Computed values

* Si, B–vacancy pair (B$_\text{Si}$–V$_\text{Si}$), charge -1, spin 1, about C3v symmetry, nucleus: Si with 3 Si at 2.36 to 2.37 Å, with the most spin, mean of 3 alike: HSE06 hybrid DFT (remark: the isotropic part lacks core polarization) weakest principal silicon-29 hyperfine coupling -223 MHz, ²⁹Si hyperfine parameter A$_{2}$ (principal values ordered by magnitude) -224 MHz, ²⁹Si HF tensor principal value A$_{ii}$ (largest in magnitude) -280 MHz
* 4H-SiC (space group P6$_{3}$mc), Si-site Ni (Ni$_\text{Si}$), 4H polytype, charge 0, spin 1, on the hexagonal site of Si, about Cs symmetry, nucleus: Si with 4 C at 1.87 to 1.89 Å, 3.11 Å from the atom with the most spin, mean of 2 alike: HSE06 hybrid DFT (remark: the isotropic part lacks core polarization) weakest principal silicon-29 hyperfine coupling -6.95 MHz, ²⁹Si hyperfine parameter A$_{2}$ (principal values ordered by magnitude) -7.37 MHz, ²⁹Si HF tensor principal value A$_{ii}$ (largest in magnitude) -9.47 MHz
* beta-Si$_{3}$N$_{4}$, Si-site Sn (Sn$_\text{Si}$), charge -1, spin 1/2, about Cs symmetry, nucleus: Si with 4 N at 1.68 to 1.76 Å, 3.07 Å from the atom with the most spin, mean of 2 alike: HSE06 hybrid DFT (remark: this charge is never the stable one; the isotropic part lacks core polarization) weakest principal silicon-29 hyperfine coupling 6.39 MHz, ²⁹Si hyperfine parameter A$_{2}$ (principal values ordered by magnitude) 7.49 MHz, ²⁹Si HF tensor principal value A$_{ii}$ (largest in magnitude) 8.10 MHz
* alpha-quartz SiO$_{2}$ (space group P3$_{2}$21), Si-site C neighboring Si-site Ge (C$_\text{Si}$–Ge$_\text{Si}$), charge -1, spin 1/2, about C1 symmetry, nucleus: Si with 4 O at 1.58 to 1.63 Å, 3.25 Å from the atom with the most spin: HSE06 hybrid DFT (remark: this charge is never the stable one; the isotropic part lacks core polarization) weakest principal silicon-29 hyperfine coupling -27.4 MHz, ²⁹Si hyperfine parameter A$_{2}$ (principal values ordered by magnitude) -27.5 MHz, ²⁹Si HF tensor principal value A$_{ii}$ (largest in magnitude) -31.8 MHz
* zinc-blende SiGe, Ge-site vacancy neighboring F at an interstitial site (V$_\text{Ge}$–F$_\text{i}$), an ordered alloy, charge -2, spin 1/2, about Cs symmetry, nucleus: Si with 4 Ge at 2.39 to 2.41 Å, 2.39 Å from the atom with the most spin, mean of 2 alike: HSE06 hybrid DFT (remark: the isotropic part lacks core polarization) weakest principal silicon-29 hyperfine coupling -6.20 MHz, ²⁹Si hyperfine parameter A$_{2}$ (principal values ordered by magnitude) -7.42 MHz, ²⁹Si HF tensor principal value A$_{ii}$ (largest in magnitude) -14.1 MHz